Computed values

According to MACE-MPA-0 (machine-learned potential), LuYAsSb (R3m) (on the lattice of LaYAsSb) has an elastic stiffness coefficient c44 of 35.40 GPa, a Poisson's ratio (Voigt–Reuss–Hill average) of 0.193, a longitudinal acoustic velocity (polycrystalline average) of 3.608 km s⁻¹, a polycrystalline transverse sound velocity of 2.225 km s⁻¹ and an elastic-constant Debye temperature T_D of 235.7 K.
At the DFT-LDA level, TaMnNiRh (I-4m2) shows a DOS within ~0.4 eV of E_F of 0.909 states/eV per atom and a largest local magnetic moment (spin contribution) of 1.974 μB.